Calculated properties

VAlN (space group P4/nmm) was studied in optB86b-vdW (remark: doubtful: it includes the strain energy of another functional's geometry), where its E_form equals -0.7 eV atom⁻¹.